Computed values

- InNbO4 (indium niobate) in Cmmm: DFT-LDA energy of formation -2.58 eV/atom